DFT results

1. (001) Hf₃CN₂ surface (space group Immm), film thickness 9.6 Å: r²SCAN density of states N(E) averaged over approximately E_F ± 0.2 eV 0.408 states/eV per atom
2. pyrite-type PtBi2 (space group Pa-3), (001) surface, 10.1 Å film: RPBE work function 3.79 eV
3. La3In4Ga (space group I4/mcm): revPBE density of states N(E) averaged over approximately E_F ± 0.4 eV 0.692 states/eV per atom
4. MnZnTe₂, (10-10) film, thickness of about 11 Å, with substitution of the outermost Te by Se: PW91 net magnetization 1.21 μB/atom
5. Mg₂GeSiN₄ (space group P2₁), neutral vacant Ge site (VGe), 32-atom supercell: PBE+D3(BJ) (remark: doubtful: the moment doesn't fit the electron count, so bands are partly filled on this k-mesh) net spin magnetization integrated over the cell 2.959 Bohr magnetons, largest local magnetic moment (spin contribution) 0.734 Bohr magnetons
6. (112̄0) TiWC₂ surface (space group R3̄m), film thickness 6.0 Å: revPBE computed band gap 0.00 eV
7. (010) monoclinic HfO₂ surface, film thickness 5.2 Å: GGA-PBEsol conduction band minimum below the vacuum level 1.90 eV [observed: HfO2 (phase not stated): electron affinity 2.5 eV]
8. ZnHgTe₂ (space group P4̄m2): GGA-PBEsol θ_D from elastic constants 165.0 K